Computed values

Within r²SCAN+rVV10, orthorhombic sodium bismuth sulfide in Cccm is found to have a highest hole effective mass in any crystal direction of 4.21 mₑ, a separation ΔE between the top valence band and the next lower band at the hole band edge of 0.40 eV, a minimum energy separation to the next conduction band for states near the CBM of 0.03 eV, a minimum splitting between the top two valence bands near the VBM of 0.32 eV and a max(⟨me*⟩, ⟨mh*⟩) of 0.25 mₑ.
orthorhombic KCaI2Br in Cmcm was studied in r²SCAN+rVV10, where its highest hole effective mass in any crystal direction equals 2.90 mₑ, its separation ΔE between the top valence band and the next lower band at the hole band edge equals 0.19 eV, its minimum energy separation to the next conduction band for states near the CBM equals 0.16 eV, its minimum splitting between the top two valence bands near the VBM equals 0.09 eV, its splitting between the spin-up and spin-down conduction band minima equals 0.00 eV and its energy separation between the VBM and the opposite-spin valence band edge equals 0.00 eV.